Simulation summary

## Sc2ZrAl5 (I4/mmm)
r²SCAN+D3(BJ)-ATM+SOC results
calculated bandgap: 0.00 eV

## TaW2ReSe8 (Pmm2)
HSE06+D3(BJ) results
calculated bandgap: 0.00 eV